DFT results

## CaMgCuGa [#12]
r2SCAN meta-GGA results
intensity reflection coefficient at 450 nm: 58 %
intensity reflection coefficient at 550 nm: 63 %
intensity reflection coefficient at 633 nm: 66 %
intensity reflection coefficient at 650 nm: 67 %

## Rb2LiGaAs2 [Ibam]
r2SCAN+rVV10 results
electric field gradient V_zz at As: -13.0 ×10²¹ V/m²
quadrupole asymmetry parameter for arsenic: 0.14
As quadrupolar coupling constant C_Q (absolute value): 97.8 MHz
max. NQR freq. (As): 49.0 MHz

## Ba2Pt [Fm-3m]
r2SCAN meta-GGA results
Bader partial charge averaged over Ba sites: 1.03 e
Bader partial charge averaged over Pt sites: -2.06 e

## CoIn2Te4 [#121]
r2SCAN+rVV10 shifted to the HSE06 gap results
calculated absorption edge offset above E_g: 0.29 eV
photon energy at which the direct absorption coefficient reaches 10 μm⁻¹: 2.03 eV
direct optical absorption coefficient α at λ = 589 nm: 17 per μm
ideal solar cell efficiency η (thickness L = 0.5 μm, direct absorption): 22.3 %